First-principles data

r2SCAN+rVV10 run on tetragonal CaNiRuGe2 (space group I-4m2, no. 119) finished: ΔEf = -0.57 eV/atom
r2SCAN+D3(BJ) run on monoclinic Ti3Bi (space group C2, no. 5), neutral Bi-on-Ti antisite (14-fold site), 32-atom cell, Ti-rich finished: formation energy E_f = 2.09 eV
DFT-r2SCAN run on tetragonal BaPdGe3 (100) (space group I4mm, no. 107), 6.8 Å film finished: DOS within ~0.2 eV of EF = 0.456 states/eV per atom
BEEF-vdW run on NiIr2Si2 (space group C2/m) finished: DOS within ~0.4 eV of EF = 0.473 states/eV per atom
DFT-PBEsol run on monoclinic Nb2NiAs (010) (space group P2_1/m, no. 11), 7.2 Å film finished: surface energy σ = 2.47 J m-2
DFT (LDA) run on orthorhombic PbSn2S2Se (space group Cmc2_1, no. 36) (remark: doubtful) finished: mh* (harmonic average over directions) = 0.351 m₀
TM run on wurtzite-stannite Ag2HgSnSe4, substitutional In impurity at the Ag site, 1 in 8 (remark: doubtful: it includes the strain energy of another functional's geometry) finished: substitutional energy = -0.28 eV
SevenNet-l3i5 (machine-learned potential) run on tetragonal Ta4Al5 (space group I4/mmm, no. 139) finished: lowest zone-center optical phonon frequency (negative if imaginary) = 88.12 cm-1
PET-OMAD-S (machine-learned potential) run on tetragonal B3N2P (space group I-4m2, no. 119) (remark: without LO-TO splitting) finished: highest phonon wavenumber at q = 0 (without LO–TO splitting) = 1013 cm-1
r2SCAN+rVV10 run on orthorhombic LaScCu4 (space group Cmmm, no. 65), substitutional Fe impurity at the Cu site, 1 in 16 (remark: doubtful: it includes the strain energy of another functional's geometry) finished: substitutional energy = 1.08 eV
DFT-HSE06 run on Ba2Rh (space group P-3m1) (remark: doubtful: it includes the strain energy of another functional's geometry) finished: ΔEf = -0.25 eV/atom
SevenNet-l3i5 (machine-learned potential) run on GaNbO4 (space group P2/c), (010) surface, 5.6 Å film (remark: doubtful: the cells may differ in a second way, such as a distortion that only some of them made, so their differences needn't come from the stated change) finished: surface energy σ = 0.45 J m-2
DFT-PBEsol run on tetragonal Fe2CoNi4 (110) (space group I4/mmm, no. 139), 8.7 Å film finished: electron work function = 4.86 eV
r2SCAN+D4 run on La9In3N2 (space group P-3m1), S substituting for N, 1 in 4 finished: substitutional energy = -0.33 eV
DFT-PBEsol run on PdNi7 (space group R-3m), (11-20) surface, 6.3 Å film finished: net magnetization = 0.66 μB per atom
DFT-PBEsol run on tetragonal V5MnFe4 (110) (space group P4/mmm, no. 123), 8.0 Å film finished: net magnetization = 0.00 μB per atom
DFT-r2SCAN run on trigonal ordered Sn0.25Ge0.6875Si0.0625 (space group P3m1, no. 156), substitutional Sb impurity at the Sn site (site 3 of 4), 1 in 12 finished: DOS within ~0.4 eV of EF = 0.179 states/eV per atom
optPBE-vdW run on monoclinic YIr3 (100) (space group C2/m, no. 12), 8.6 Å film finished: calculated energy gap = 0.00 eV; vs measured: bulk YIr3 (R-3m): band gap = 0 eV (a metal, no gap)
DFT-r2SCAN run on tetragonal LaVNiP2 (space group I-4m2, no. 119), substitutional Sr impurity at the La site, 1 in 5 finished: lattice parameter a = 3.859 angstrom, c-axis lattice parameter = 11.74 angstrom, avg. dopant–NN distance (16 neighbors) = 3.357 angstrom, relative variation of the volume per atom = 0.526 %
vdW-DF-cx run on orthorhombic Sr3Ru2O7 (SRO327) (space group Ccce, no. 68), substitutional Sb impurity at the Ru site, 1 in 8 finished: DOS within ~0.4 eV of EF = 0.451 states/eV per atom, spin polarization ratio near the Fermi energy = -18.52 %, net spin magnetisation per cell = 10.15 μ_B, largest local spin magnetic moment μ_spin = 1.022 μ_B
DFT-r2SCAN run on Ti2Pd2Sn (space group R-3m), (10-11) surface, 3.7 Å film finished: average nearest-neighbor distance ⟨dNN⟩ = 2.471 angstrom, film thickness measured between the outermost atomic centers = 2.618 angstrom, shortest nearest-neighbor distance = 2.385 angstrom
EAM (force field) run on monoclinic Ti2TaW2Mo4 (space group C2/m, no. 12) finished: isotropic shear modulus μ (Hill approximation) = 102.9 GPa, Hill-averaged Young's modulus = 267.3 GPa, Poisson's ratio (Hill) = 0.299, speed of sound (longitudinal, polycrystalline) = 5.544 km s⁻¹, aggregate shear-wave velocity VS = 2.970 km s⁻¹, Debye temperature (elastic) = 389.8 K
DFT-r2SCAN run on monoclinic La3LuO6 (space group Pm, no. 6), substitutional N impurity at the O site (site 1 of 6), 1 in 18 finished: substitutional energy = 5.45 eV
rev-vdW-DF2 run on Au5Ag6Cu (space group Immm), (001) surface, 12.0 Å film finished: DOS within ~0.2 eV of EF = 0.289 states/eV per atom